N atom transfer from adsorbed CHCHN to the Si-terminated NiSi2(111) surface, leaving C2H2* / harmonic transition-state theory on RPBE//rev-vdW-DF2 (remark: the surface itself rearranges) / log10 k_f(200 °C) in s⁻¹: -7.0 / log10 k_f(300 °C) in s⁻¹: -3.5 / log10 k_f(400 °C) in s⁻¹: -1.1 / 300 °C reverse rate constant per site at unit coverages, log10(k/s⁻¹): 6.5